Cd$_4$SSe$_2$Te in Pm, no. 6, -2% (001) biaxial strain by HSE06@PBE → calculated minimum direct band gap 0.960 eV
CaMg2Bi2 in P-3m1, +0.5% uniaxial strain along [1-100] by GW (G0W0@PBEsol) → calculated minimum direct band gap 1.000 eV
Rb4GeS4 in P-43m by HSE06@PBE → calculated minimum direct band gap 3.362 eV
PbHfO$_2$S in P4/mmm, no. 123, at a pressure of 10 GPa by PBE → calculated minimum direct band gap 1.428 eV
Al6P5As in P3m1 by PBE → calculated minimum direct band gap 1.939 eV
SiSn in P3m1, no. 156 by GW (G0W0@PBE) (remark: doubtful: the step to a band edge, which was taken from another method's bands, may not hold here) → calculated minimum direct band gap 0.779 eV
Zn3SeTe2 in P63mc by PBE0@PBE → calculated minimum direct band gap 2.047 eV
K$_3$NaTe$_2$O$_6$ in P$\bar{3}$, no. 147 by HSE06 → calculated minimum direct band gap 5.098 eV
InGaTe$_2$ in I222, no. 23 by GW (G0W0@PBEsol) (remark: doubtful: the step to a band edge, which was taken from another method's bands, may not hold here) → calculated minimum direct band gap 0.463 eV
Cs$_3$AuSe in P6$_3$/mmc, no. 194, constrained to the Cs$_3$AuS lattice by HSE06@PBE → calculated minimum direct band gap 2.397 eV
α-tin(II) pyrophosphate, -1% (001) biaxial strain by HSE06@PBE → calculated minimum direct band gap 4.274 eV
bismuth scandate (BiScO$_3$) in R3c, no. 161, at a pressure of 5 GPa by r2SCAN → calculated minimum direct band gap 3.607 eV
HgZnS$_2$ in R3m, no. 160 by PBE → calculated minimum direct band gap 0.209 eV
Hf$_3$GeO$_8$ in Amm2, no. 38 by PBEsol → calculated minimum direct band gap 2.542 eV
SnSi$_4$Ge$_5$ in I$\bar{4}$, no. 82, ε_[100] = -1%, uniaxial by HSE06@PBE → calculated minimum direct band gap 1.686 eV
sinoite (disilicon dinitride oxide), at a pressure of 4 GPa by LDA → calculated minimum direct band gap 6.008 eV
Ca$_3$Zr$_2$SnO$_9$ in P4/mmm, no. 123, at a pressure of 3 GPa by HSE06@PBE → calculated minimum direct band gap 5.217 eV
YIn$_2$AlO$_6$ in R3, no. 146 by PBE → calculated minimum direct band gap 2.502 eV
tungsten diselenide (WSe$_2$), sheet, constrained to the WS$_2$ lattice by PBEsol → calculated minimum direct band gap 2.098 eV
Sc2In2AlN5 in R3m by PBEsol → calculated minimum direct band gap 1.509 eV
Al$_3$GaSb$_4$ in P$\bar{4}$3m, no. 215, at a pressure of 1.5 GPa by PBE → calculated minimum direct band gap 0.693 eV
CsBiF$_4$ in R$\bar{3}$m, no. 166 by GW (G0W0@PBE) → calculated minimum direct band gap 7.083 eV
hafnium titanate (HfTiO$_4$) in P2$_1$/c, no. 14, ε_[100] = +1%, uniaxial by optB88-vdW → calculated minimum direct band gap 2.152 eV
YSc$_5$GaN$_7$ in Cm, no. 8 by LDA → calculated minimum direct band gap 0.881 eV